First-principles data

We ran MACE-MPA-0 (machine-learned potential) on W2MoSi6 (C222) (+3% uniaxial strain along [100]) and found that its energy difference ΔE with respect to the unstrained lattice is 15.53 meV atom⁻¹ and its uniaxial stress (tension positive) is 11.77 GPa.
We ran PET-OMat-S (machine-learned potential) on Sr3CdFe2O6 (C2/m, no. 12) (+1.6% biaxial (100) strain at constant perpendicular cell length) and found that its energy difference ΔE with respect to the unstrained lattice is 5.874 meV atom⁻¹ and its avg. in-plane stress (+ = tension) is 3.868 GPa.